Calculated properties

Task: estimate the HSE06 ΔSCF on r²SCAN+rVV10 geometries result for a surface Y atom (bonded to 5 O, and to Cl of the adsorbate; 1.5 Å below the adsorbate-free surface's top heavy atom) beside reacted MoO2Cl2 (split into ClMoO2 (on O and Y) and Cl (on Y)) on hydroxylated bixbyite Y2O3(111), with 3.1 bridging OH per nm² (coverage 0.52 per nm²) (remark: its lab check passed, but had no case like this; other products may be lower; less sure for a transition metal in a compound).
Answer: core-level Y 3d5/2 binding-energy shift (relative to the substrate's own line) 0.50 eV